First-principles data

According to HSE06, PtFe4Ni3 [C2] (ε = +4.5% along [100], all other strain components zero) has a calculated VBM–CBM gap of 0.0 eV. At the optB88-vdW level, InB2N3 [P63/m] (at 2 GPa) shows a direction-averaged hole mass mh (harmonic mean) of 1.612 m_0. At the PET-OMat-S (machine-learned potential) level, germanium disulfide (GeS2) [P63/mmc] (remark: doubtful: it includes the strain energy of another functional's geometry) shows a relative energy vs. the P3121 polymorph of 376.6 meV/atom. At the r²SCAN+D3(BJ) level, carbon disulfide (CS2) [Cmce] (pressure: 2 GPa) (remark: doubtful) shows an electron band mass of 1.10 m_0.